r2SCAN+D3(BJ) gives a sheet of GeP [R-3m] (4 layers) an electron affinity of 4.78 eV.